Computed values

formula, symmetry, case, method, remark, calculated VBM–CBM gap [eV], measured
Hg4ZnS5, I-4m2, "(100) surface, 6.1 Å film", HSE12, -, 2.18, -
Mg₂ScPd₂(0001) surface, P3̄m1, 11.0 Å slab, HSE, -, 0.00, -
NbCrB₈, C2/m, -, HSE, -, 0.00, -
Ga2PAs, P21/m, "(010) surface, 9.8 Å film", r²SCAN, -, 0.97, "bulk GaP0.5As0.5 (alloy, F-43m): band gap = 2.05 eV"
CaAgP, P-62m, -, LDA, -, 0.00, -
RbAgBr₃, I4/m, -, HSE, -, 0.00, -
Ca₂SnTe₃, P3̄m1, -, HISS, -, 1.97, -
VSnS₄(110) surface, Imma, 4.9 Å slab, HSE, doubtful, 0.90, -
BaCuSF, -, "(100)-oriented slab, ≈8-Å-thick layer", HSE, -, 2.89, -
Ru₅Pt₄(001) surface, I4/mmm, 3.8 Å slab, HSE, -, 0.00, -
Mo₄GaGeC₂(112̄0) surface, P6̄m2, 4.6 Å slab, HSE, -, 0.00, -
Zr₂FePd(110) surface, P4/mmm, 9.0 Å slab, GGA-PBEsol, -, 0.00, -
Pt₃Pd, P6₃/mmc, -, HISS, -, 0.00, -
La2Ni3MnSi4, P-4m2, -, GGA-PBEsol, -, 0.00, -
MgScGa, -, "(110)-oriented slab, ≈9-Å-thick layer", HSE12, -, 0.53, -
TiCoSn, Pnma, -, LDA, -, 0.00, -
ilmenite-type CuVO₃, R3̄, -, DD-RSH-CAM, -, 1.60, -
Cd3Hg2Te5, Imm2, "(100) surface, 6.9 Å film", HSE, -, 1.86, -
HfZrS₂Se₂, Cm, "two-dimensional structure, 2-layer-thick film", HSE06+D3, -, 1.44, -
Ta₆SnPb, F4₁32, -, HSE, -, 0.00, -
Rb₂TeAt₆(101) surface, I4/m, 20.2 Å slab, HSEsol, -, 1.72, -
Ca3PbGe2O8, C2, -, PBEsol0, -, 4.90, -
CsRbKCdF5, Imm2, -, HSE, -, 6.35, -
Ba2Sr4MgIn, P4mm, -, optB88-vdW, -, 0.00, -